Relaxed structures from a DFT study of W substituting for Sc at the Σ3 (112)[1-10] symmetric tilt grain boundary in L12 Al3Sc

They can include metastable forms and reference structures, such as a clean host or a free molecule. Learned potentials proposed many of the starting structures, and made any amorphous part.

A periodic cell (Al180Sc59W), relaxed in r2SCAN with the first 40 atoms held:
240
Lattice="11.5587 7.0782 0 -11.5587 7.0782 0 0 0 25.6101" pbc="T T T"
Sc 0 2.244 0.125
Sc 0 9.322 0.125
Al -7.167 4.613 0.354
Al -4.392 4.613 0.354
Al 4.392 4.613 0.354
Al 7.167 4.613 0.354
Al -1.486 4.699 0.416
Al 1.485 4.699 0.416
Al -1.486 11.777 0.416
Al 1.485 11.777 0.416
Sc -2.957 2.21 0.86
Sc 2.957 2.21 0.86
Al -5.78 9.195 0.866
Al 5.779 9.195 0.866
Sc -2.957 9.288 0.86
Sc 2.957 9.288 0.86
Al -10.169 7.025 1.826
Al -1.39 7.025 1.826
Al 1.39 7.025 1.826
Al 10.169 7.025 1.826
Al -7.186 6.944 1.862
Al -4.374 6.944 1.862
Al 4.373 6.943 1.862
Al 7.185 6.943 1.862
Al -5.78 4.835 23.697
Sc -2.883 4.805 23.654
Sc 2.883 4.805 23.654
Al 5.779 4.835 23.697
Sc -2.883 11.883 23.654
Sc 2.883 11.883 23.654
Al 0 4.733 23.753
Al 0 11.811 23.753
Al -9.997 7.127 24.718
Al -1.562 7.127 24.718
Al 1.562 7.127 24.718
Al 9.997 7.127 24.718
Al -7.208 7.172 24.718
Al -4.351 7.172 24.718
Al 4.351 7.172 24.718
Al 7.208 7.172 24.718
Al -2.901 4.564 2.75
Al 2.901 4.564 2.748
Al -2.9 11.643 2.747
Al 2.9 11.64 2.749
Sc -5.78 4.556 2.781
Sc 0 4.611 2.782
Sc 5.779 4.557 2.779
Sc 0 11.689 2.782
Al -1.425 2.211 3.417
Al 1.424 2.212 3.42
Al -1.423 9.291 3.419
Al 1.421 9.291 3.419
Al -7.223 9.27 3.477
Al -4.337 9.273 3.48
Al 4.335 9.27 3.478
Al 7.223 9.271 3.478
Sc -8.678 6.95 4.364
Al 5.781 6.948 4.361
Al -5.781 6.951 4.36
Sc -2.884 6.957 4.365
Al 0 6.973 4.359
Sc 2.886 6.95 4.363
Sc 8.675 6.954 4.364
Al -0.003 14.047 4.36
Al -7.227 4.593 5.237
Al -4.332 4.597 5.237
Al -1.447 4.607 5.234
Al 1.444 4.605 5.231
Al 4.336 4.592 5.236
Al 7.229 4.596 5.233
Al -1.448 11.685 5.231
Al 1.44 11.68 5.233
Al -2.882 2.238 5.995
Sc -0.002 2.237 5.985
Al 2.883 2.236 5.991
Sc -5.771 9.299 6.016
Al -2.883 9.31 6.006
Sc -0.013 9.319 5.998
Al 2.877 9.314 5.994
Sc 5.779 9.294 6.006
Al -10.124 6.942 6.884
Al -7.235 6.934 6.867
Al -4.321 6.939 6.869
Al 1.44 6.946 6.876
Al 4.329 6.93 6.872
Al 7.237 6.926 6.872
Al 10.114 6.94 6.885
Al -1.447 6.951 6.88
Al -5.783 4.564 7.76
Sc -2.896 4.601 7.793
Al -0.001 4.592 7.757
Sc 2.897 4.585 7.775
Al 5.78 4.56 7.768
Sc -2.891 11.661 7.784
Al -0.007 11.66 7.777
Sc 2.885 11.662 7.781
Al -1.433 2.213 8.48
Al 1.431 2.218 8.486
Al -7.219 9.277 8.475
Al -4.314 9.284 8.494
Al -1.458 9.301 8.511
Al 1.416 9.304 8.487
Al 4.329 9.269 8.475
Al 7.233 9.266 8.472
Sc -5.776 6.923 9.336
Al -8.659 6.93 9.39
Al 2.904 6.933 9.385
Sc 5.792 6.904 9.352
Al 8.656 6.895 9.435
Al -2.906 6.959 9.404
Sc -0.002 6.952 9.406
Sc -0.018 14.008 9.431
Al -1.519 4.693 10.413
Al 1.495 4.675 10.386
Al 1.475 11.744 10.404
Al -7.193 4.64 10.492
Al 4.382 4.633 10.515
Al -1.565 11.673 10.512
Al 7.238 4.568 10.572
Al -4.346 4.666 10.552
Sc -2.881 2.245 10.845
Sc 2.898 2.254 10.843
W -2.913 9.277 10.773
Sc 2.875 9.333 10.842
Al 0.003 2.331 10.941
Al -5.746 9.274 10.871
Al 5.781 9.298 10.883
Al -0.052 9.389 10.933
Al -9.995 7.035 11.913
Al -7.177 6.986 11.916
Al -4.316 7.023 11.901
Al 1.553 7.036 11.911
Al 4.352 6.98 11.913
Al 7.218 6.96 11.918
Al 10.002 7.009 11.931
Al -1.594 7.063 11.893
Sc -0.004 4.86 12.933
Sc 0.043 11.951 13.003
Al -1.553 9.519 13.123
Al 4.398 9.546 13.146
Al -7.139 9.561 13.127
Al -4.331 9.571 13.073
Al 7.167 9.551 13.148
Al -1.476 2.389 13.209
Al 1.489 2.398 13.208
Al 1.475 9.46 13.19
Sc -2.959 4.891 13.629
Al 5.793 4.969 13.622
Sc 2.957 4.873 13.662
Al -5.776 4.96 13.666
Sc 2.969 11.95 13.657
Sc -2.945 11.969 13.674
Al 1.39 7.147 14.627
Al -10.152 7.15 14.628
Al -4.367 7.229 14.634
Al -1.398 7.166 14.596
Al 10.181 7.154 14.639
Al -7.183 7.23 14.659
Al 4.376 7.222 14.654
Al 7.194 7.229 14.663
Al -2.896 2.533 15.535
Al 2.915 2.518 15.539
Sc -5.756 9.615 15.535
Al -2.898 9.599 15.504
Sc -0.021 9.566 15.531
Al 2.892 9.594 15.536
Sc 0.009 2.484 15.576
Sc 5.779 9.603 15.575
Al -1.413 4.889 16.183
Al 1.431 4.873 16.209
Al -1.424 11.956 16.218
Al 1.419 11.95 16.201
Al -7.221 4.89 16.265
Al -4.332 4.897 16.255
Al 4.344 4.883 16.267
Al 7.231 4.892 16.269
Al -5.774 7.216 17.142
Sc -2.883 7.213 17.147
Al 0 7.198 17.135
Al 0.005 0.111 17.152
Sc -8.67 7.204 17.157
Sc 2.888 7.202 17.151
Al 5.784 7.207 17.152
Sc 8.678 7.214 17.157
Al -1.441 2.476 18.021
Al 1.45 2.473 18.02
Al -7.219 9.559 18.015
Al -4.335 9.562 18.013
Al -1.439 9.553 18.006
Al 1.441 9.551 18.006
Al 4.333 9.558 18.021
Al 7.226 9.561 18.028
Al -2.879 4.842 18.781
Sc 0.001 4.839 18.768
Al 2.883 4.836 18.782
Sc -5.777 4.857 18.792
Sc 5.783 4.854 18.796
Al -2.879 11.918 18.786
Sc 0.002 11.913 18.777
Al 2.883 11.916 18.784
Al -10.116 7.201 19.669
Al -7.226 7.216 19.656
Al -4.324 7.216 19.653
Al -1.44 7.203 19.661
Al 1.438 7.203 19.663
Al 4.327 7.214 19.658
Al 7.234 7.215 19.66
Al 10.122 7.204 19.67
Al 0.002 2.472 20.549
Al 0 9.547 20.543
Al -5.777 9.573 20.544
Al 5.78 9.576 20.55
Sc -2.892 2.48 20.566
Sc 2.895 2.478 20.564
Sc -2.893 9.556 20.557
Sc 2.895 9.557 20.56
Al -1.433 4.846 21.278
Al 1.432 4.844 21.278
Al -7.227 4.867 21.273
Al -4.327 4.87 21.269
Al 4.331 4.865 21.273
Al 7.232 4.866 21.272
Al -1.432 11.919 21.28
Al 1.432 11.92 21.28
Sc -5.777 7.214 22.136
Sc 5.78 7.213 22.136
Sc 0.001 0.103 22.208
Al -8.654 7.207 22.187
Al -2.902 7.208 22.183
Sc 0 7.183 22.205
Al 2.903 7.207 22.186
Al 8.656 7.207 22.186
Al -1.494 2.385 23.177
Al 1.493 2.386 23.177
Al -1.495 9.464 23.174
Al 1.494 9.464 23.176
Al -7.2 9.496 23.287
Al -4.358 9.497 23.283
Al 4.359 9.496 23.285
Al 7.199 9.497 23.284

A periodic cell (Al180Sc59W), relaxed in r2SCAN with the first 40 atoms held:
240
Lattice="11.5587 7.0782 0 -11.5587 7.0782 0 0 0 25.6101" pbc="T T T"
Sc 0 2.244 0.125
Sc 0 9.322 0.125
Al -7.167 4.613 0.354
Al -4.392 4.613 0.354
Al 4.392 4.613 0.354
Al 7.167 4.613 0.354
Al -1.486 4.699 0.416
Al 1.485 4.699 0.416
Al -1.486 11.777 0.416
Al 1.485 11.777 0.416
Sc -2.957 2.21 0.86
Sc 2.957 2.21 0.86
Al -5.78 9.195 0.866
Al 5.779 9.195 0.866
Sc -2.957 9.288 0.86
Sc 2.957 9.288 0.86
Al -10.169 7.025 1.826
Al -1.39 7.025 1.826
Al 1.39 7.025 1.826
Al 10.169 7.025 1.826
Al -7.186 6.944 1.862
Al -4.374 6.944 1.862
Al 4.373 6.943 1.862
Al 7.185 6.943 1.862
Al -5.78 4.835 23.697
Sc -2.883 4.805 23.654
Sc 2.883 4.805 23.654
Al 5.779 4.835 23.697
Sc -2.883 11.883 23.654
Sc 2.883 11.883 23.654
Al 0 4.733 23.753
Al 0 11.811 23.753
Al -9.997 7.127 24.718
Al -1.562 7.127 24.718
Al 1.562 7.127 24.718
Al 9.997 7.127 24.718
Al -7.208 7.172 24.718
Al -4.351 7.172 24.718
Al 4.351 7.172 24.718
Al 7.208 7.172 24.718
Al -2.898 4.575 2.748
Al 2.901 4.576 2.747
Al 2.902 11.655 2.749
Sc -5.778 4.567 2.782
Sc 0.002 4.621 2.783
Sc 5.779 4.567 2.783
Al -2.899 11.656 2.75
Sc 0.002 11.699 2.784
Al -1.421 2.224 3.415
Al 1.422 2.226 3.416
Al -1.422 9.303 3.41
Al 1.424 9.305 3.413
Al -7.223 9.284 3.475
Al -4.335 9.286 3.476
Al 4.337 9.285 3.475
Al 7.225 9.285 3.477
Sc -8.674 6.975 4.365
Al -5.78 6.97 4.361
Sc -2.884 6.974 4.362
Al 0.002 6.991 4.353
Sc 2.887 6.973 4.361
Al 5.782 6.971 4.361
Sc 8.677 6.976 4.366
Al 0.002 14.07 4.359
Al -7.223 4.622 5.238
Al -4.33 4.621 5.233
Al -1.441 4.632 5.228
Al 1.445 4.63 5.227
Al 4.336 4.622 5.235
Al 7.228 4.623 5.236
Al -1.443 11.712 5.232
Al 1.447 11.711 5.232
Al -2.878 2.264 6
Sc 0.001 2.268 5.994
Al 2.881 2.264 6.002
Sc -5.781 9.328 6.01
Al -2.881 9.345 5.994
Sc 0.001 9.349 5.98
Al 2.885 9.346 5.994
Sc 5.785 9.328 6.01
Al -10.118 6.981 6.884
Al -7.234 6.97 6.874
Al -4.33 6.969 6.866
Al -1.438 6.985 6.871
Al 1.443 6.984 6.871
Al 4.333 6.968 6.866
Al 7.238 6.971 6.874
Al 10.123 6.982 6.884
Al -5.776 4.606 7.764
Sc -2.889 4.627 7.764
Al 0.002 4.637 7.754
Sc 2.894 4.626 7.763
Al 5.781 4.606 7.763
Sc -2.89 11.709 7.781
Al 0.002 11.713 7.762
Sc 2.896 11.707 7.782
Al -1.433 2.267 8.507
Al 1.438 2.267 8.508
Al -7.238 9.321 8.5
Al -4.333 9.317 8.483
Al -1.433 9.34 8.483
Al 1.438 9.341 8.484
Al 4.336 9.316 8.482
Al 7.241 9.322 8.502
Sc -5.782 6.967 9.346
Sc 5.784 6.967 9.346
Al -8.658 6.984 9.411
Al -2.904 6.973 9.386
Sc 0.002 7.007 9.401
Al 2.908 6.972 9.385
Al 8.662 6.985 9.411
Sc 0.002 14.078 9.417
Al -1.483 4.718 10.361
Al 1.487 4.717 10.358
Al -1.497 11.799 10.404
Al 1.502 11.798 10.402
Al -7.188 4.678 10.497
Al -4.347 4.68 10.483
Al 4.353 4.679 10.481
Al 7.194 4.679 10.494
Sc -2.853 2.309 10.91
Sc 2.857 2.309 10.912
Al -5.79 9.341 10.909
Al 5.794 9.34 10.908
Sc -2.887 9.372 10.856
Sc 2.892 9.371 10.857
Al 0.002 2.366 10.989
Al 0.002 9.445 10.955
Al -7.219 7.002 11.924
Al -4.361 6.997 11.916
Al -1.556 7.045 11.902
Al 1.56 7.047 11.902
Al 4.364 6.997 11.918
Al 7.221 7 11.922
Al -10.015 7.054 11.945
Al 10.02 7.053 11.946
Sc 0.005 4.845 12.919
Sc 0.004 11.919 12.962
Al -7.173 9.514 13.2
Al -4.386 9.542 13.177
Al -1.485 9.451 13.228
Al 1.491 9.452 13.229
Al 4.39 9.543 13.176
Al 7.179 9.514 13.199
Al -1.397 2.401 13.313
Al 1.402 2.4 13.315
Sc -2.985 4.879 13.608
Sc 2.989 4.877 13.613
Al -5.79 4.941 13.671
Al 5.794 4.94 13.673
Sc -2.95 11.95 13.669
Sc 2.953 11.948 13.671
Al -1.382 7.097 14.616
Al 1.387 7.094 14.616
Al -10.189 7.14 14.656
Al 10.194 7.139 14.656
Al -7.198 7.201 14.672
Al -4.373 7.2 14.663
Al 4.376 7.201 14.664
Al 7.202 7.201 14.671
Al -2.848 2.476 15.559
Al 2.849 2.476 15.56
Sc 0.001 9.502 15.588
Sc -5.789 9.572 15.596
Al -2.899 9.569 15.555
Al 2.901 9.569 15.557
Sc 5.791 9.572 15.595
W 0 2.332 15.687
Al -1.367 4.75 16.112
Al 1.367 4.75 16.109
Al -1.407 11.918 16.201
Al 1.409 11.92 16.201
Al -4.311 4.845 16.259
Al 4.311 4.843 16.261
Al -7.226 4.855 16.278
Al 7.227 4.855 16.276
Sc -2.87 7.149 17.142
Al 0 7.117 17.116
Sc 2.87 7.148 17.144
Al 0 0.088 17.158
Sc -8.681 7.167 17.167
Al -5.778 7.175 17.16
Al 5.78 7.176 17.16
Sc 8.682 7.168 17.165
Al -1.429 2.436 18.007
Al 1.427 2.435 18.008
Al -7.241 9.529 18.029
Al -4.331 9.524 18.031
Al -1.444 9.511 18.026
Al 1.444 9.509 18.026
Al 4.331 9.525 18.029
Al 7.24 9.53 18.028
Sc -5.768 4.822 18.794
Al -2.875 4.793 18.769
Sc 0 4.796 18.762
Al 2.874 4.794 18.77
Sc 5.768 4.822 18.792
Al -2.884 11.879 18.786
Sc 0.001 11.893 18.769
Al 2.884 11.881 18.789
Al -10.124 7.179 19.674
Al -7.23 7.188 19.661
Al -4.323 7.187 19.652
Al -1.434 7.166 19.66
Al 1.433 7.166 19.66
Al 4.323 7.186 19.653
Al 7.229 7.19 19.659
Al 10.124 7.181 19.672
Al 0 2.443 20.537
Al 0 9.524 20.547
Sc -2.887 2.459 20.555
Sc 2.885 2.458 20.556
Sc -2.892 9.532 20.561
Sc 2.891 9.532 20.561
Al -5.781 9.554 20.551
Al 5.781 9.554 20.551
Al -7.226 4.845 21.274
Al -4.325 4.845 21.271
Al -1.429 4.821 21.28
Al 1.427 4.822 21.279
Al 4.326 4.846 21.272
Al 7.227 4.846 21.272
Al -1.432 11.901 21.28
Al 1.431 11.902 21.28
Sc -5.776 7.199 22.136
Sc 5.776 7.199 22.134
Sc 0 0.092 22.206
Al -8.654 7.198 22.187
Al -2.901 7.194 22.181
Sc 0 7.167 22.205
Al 2.9 7.193 22.182
Al 8.654 7.199 22.186
Al -1.497 2.381 23.176
Al 1.496 2.381 23.176
Al -1.493 9.458 23.171
Al 1.492 9.457 23.173
Al -7.199 9.493 23.284
Al -4.36 9.493 23.274
Al 4.359 9.492 23.275
Al 7.197 9.494 23.279

A periodic cell (Al180Sc59W), relaxed in r2SCAN with the first 40 atoms held:
240
Lattice="11.5587 7.0782 0 -11.5587 7.0782 0 0 0 25.6101" pbc="T T T"
Sc 0 2.244 0.125
Sc 0 9.322 0.125
Al -7.167 4.613 0.354
Al -4.392 4.613 0.354
Al 4.392 4.613 0.354
Al 7.167 4.613 0.354
Al -1.486 4.699 0.416
Al 1.485 4.699 0.416
Al -1.486 11.777 0.416
Al 1.485 11.777 0.416
Sc -2.957 2.21 0.86
Sc 2.957 2.21 0.86
Al -5.78 9.195 0.866
Al 5.779 9.195 0.866
Sc -2.957 9.288 0.86
Sc 2.957 9.288 0.86
Al -10.169 7.025 1.826
Al -1.39 7.025 1.826
Al 1.39 7.025 1.826
Al 10.169 7.025 1.826
Al -7.186 6.944 1.862
Al -4.374 6.944 1.862
Al 4.373 6.943 1.862
Al 7.185 6.943 1.862
Al -5.78 4.835 23.697
Sc -2.883 4.805 23.654
Sc 2.883 4.805 23.654
Al 5.779 4.835 23.697
Sc -2.883 11.883 23.654
Sc 2.883 11.883 23.654
Al 0 4.733 23.753
Al 0 11.811 23.753
Al -9.997 7.127 24.718
Al -1.562 7.127 24.718
Al 1.562 7.127 24.718
Al 9.997 7.127 24.718
Al -7.208 7.172 24.718
Al -4.351 7.172 24.718
Al 4.351 7.172 24.718
Al 7.208 7.172 24.718
Al -2.9 4.571 2.747
Al 2.901 4.576 2.748
Al 2.902 11.648 2.746
Al -2.899 11.653 2.749
Sc -5.779 4.562 2.779
Sc 0 4.616 2.782
Sc 5.78 4.566 2.789
Sc 0.001 11.692 2.782
Al -1.425 2.216 3.411
Al 1.421 2.22 3.413
Al -1.421 9.297 3.413
Al 1.426 9.294 3.413
Al -7.221 9.279 3.474
Al -4.336 9.28 3.476
Al 4.338 9.275 3.471
Al 7.222 9.277 3.473
Sc -8.674 6.966 4.36
Al -5.779 6.96 4.358
Sc -2.884 6.967 4.361
Al 0.005 6.981 4.354
Sc 2.893 6.964 4.374
Al 5.78 6.957 4.369
Sc 8.667 6.965 4.374
Al -0.003 14.058 4.355
Al -7.222 4.611 5.232
Al -4.333 4.611 5.231
Al -1.444 4.621 5.229
Al 1.445 4.62 5.227
Al 4.344 4.622 5.245
Al 7.22 4.621 5.244
Al -1.443 11.698 5.228
Al 1.446 11.699 5.229
Al -2.888 2.246 6.001
Sc -0.011 2.251 5.983
Al 2.882 2.255 5.993
Sc -5.778 9.326 6.009
Al -2.88 9.332 5.991
Sc 0.012 9.329 5.982
Al 2.891 9.324 6.001
Sc 5.78 9.32 5.988
Al 4.359 6.948 6.895
Al 7.202 6.949 6.894
Al -10.117 6.964 6.873
Al -7.232 6.951 6.863
Al -4.325 6.95 6.862
Al -1.439 6.965 6.873
Al 1.458 6.966 6.878
Al 10.105 6.967 6.877
Al 0.001 4.616 7.749
Al 0.001 11.694 7.748
Al -5.778 4.579 7.768
Sc -2.898 4.596 7.771
Sc 2.891 4.606 7.762
Al 5.78 4.633 7.807
Sc -2.889 11.685 7.763
Sc 2.9 11.674 7.773
Al -1.442 2.229 8.471
Al 1.438 2.237 8.475
Al -7.223 9.299 8.466
Al -4.333 9.299 8.468
Al -1.435 9.314 8.473
Al 1.446 9.309 8.473
Al 4.353 9.263 8.471
Al 7.206 9.263 8.472
Sc -5.778 6.947 9.339
W 5.782 6.948 9.285
Al 2.967 6.949 9.385
Al 8.596 6.948 9.387
Al -8.654 6.954 9.38
Al -2.901 6.955 9.38
Sc 0.017 6.976 9.405
Sc -0.014 14.055 9.405
Al -1.502 4.698 10.375
Al 1.515 4.71 10.382
Al -1.51 11.789 10.383
Al 1.507 11.777 10.378
Al -7.182 4.638 10.482
Al -4.372 4.638 10.481
Al 4.393 4.711 10.457
Al 7.171 4.71 10.454
Sc -2.878 2.273 10.839
Sc 2.899 2.292 10.838
Sc -2.895 9.37 10.836
Sc 2.883 9.35 10.841
Al 0.006 2.345 10.936
Al 5.782 9.232 10.861
Al -5.777 9.357 10.876
Al -0.003 9.424 10.935
Al -9.986 7.034 11.902
Al -7.201 6.98 11.907
Al -4.354 6.978 11.906
Al -1.571 7.031 11.902
Al 1.595 7.028 11.9
Al 4.371 6.993 11.871
Al 7.191 6.992 11.868
Al 9.97 7.027 11.9
Sc 0.008 4.836 12.911
Sc -0.003 11.915 12.911
Al 4.4 9.512 13.142
Al 7.163 9.514 13.142
Al -1.478 2.378 13.208
Al 1.491 2.378 13.208
Al -7.161 9.522 13.155
Al -4.393 9.521 13.155
Al -1.486 9.457 13.207
Al 1.482 9.457 13.209
Al -5.778 4.939 13.645
Sc -2.957 4.851 13.645
Sc 2.972 4.87 13.614
Al 5.781 4.976 13.608
Sc -2.969 11.949 13.616
Sc 2.959 11.928 13.646
Al -10.176 7.122 14.615
Al -1.379 7.124 14.614
Al 1.406 7.13 14.617
Al 10.158 7.131 14.617
Al -7.187 7.203 14.65
Al -4.369 7.202 14.65
Al 4.383 7.209 14.664
Al 7.179 7.209 14.664
Al -2.899 2.495 15.536
Al 2.902 2.505 15.536
Al -2.901 9.585 15.535
Al 2.901 9.572 15.537
Sc -0.001 2.456 15.572
Sc 0.001 9.536 15.572
Sc -5.778 9.593 15.569
Sc 5.781 9.591 15.575
Al -1.421 4.851 16.203
Al 1.426 4.858 16.191
Al -1.425 11.935 16.194
Al 1.424 11.93 16.203
Al -7.226 4.867 16.263
Al -4.332 4.869 16.262
Al 4.333 4.878 16.256
Al 7.227 4.879 16.255
Al 0 0.092 17.146
Sc -8.675 7.184 17.149
Al -5.778 7.19 17.144
Sc -2.882 7.185 17.147
Al 0.001 7.17 17.146
Sc 2.884 7.187 17.163
Al 5.781 7.196 17.154
Sc 8.677 7.188 17.162
Al -1.444 2.456 18.018
Al 1.446 2.452 18.017
Al -7.225 9.541 18.021
Al -4.333 9.541 18.022
Al -1.446 9.533 18.016
Al 1.443 9.533 18.02
Al 4.33 9.544 18.025
Al 7.228 9.545 18.027
Sc -5.779 4.84 18.793
Al -2.88 4.823 18.786
Sc 0.003 4.819 18.772
Al 2.884 4.821 18.781
Sc 5.78 4.839 18.79
Al -2.883 11.898 18.782
Sc -0.001 11.897 18.772
Al 2.88 11.902 18.786
Al -10.12 7.188 19.666
Al -7.231 7.201 19.656
Al -4.326 7.201 19.655
Al -1.439 7.188 19.666
Al 1.439 7.186 19.669
Al 4.328 7.2 19.66
Al 7.232 7.201 19.659
Al 10.12 7.188 19.669
Al 0 2.46 20.547
Al -0.001 9.538 20.547
Al -5.779 9.565 20.547
Al 5.779 9.566 20.549
Sc -2.893 2.469 20.564
Sc 2.893 2.468 20.561
Sc -2.894 9.547 20.561
Sc 2.892 9.546 20.564
Al -1.433 4.834 21.279
Al 1.432 4.834 21.28
Al -7.229 4.858 21.273
Al -4.328 4.859 21.272
Al 4.331 4.857 21.273
Al 7.23 4.857 21.271
Al -1.433 11.911 21.28
Al 1.432 11.913 21.279
Sc -5.779 7.208 22.137
Sc 5.78 7.207 22.136
Sc 0 0.097 22.207
Al -8.656 7.201 22.185
Al -2.902 7.202 22.184
Sc 0.001 7.175 22.207
Al 2.903 7.202 22.188
Al 8.656 7.202 22.186
Al -1.494 2.384 23.175
Al 1.494 2.383 23.175
Al -1.495 9.461 23.174
Al 1.492 9.461 23.175
Al -7.2 9.495 23.281
Al -4.36 9.496 23.281
Al 4.358 9.494 23.282
Al 7.199 9.495 23.282
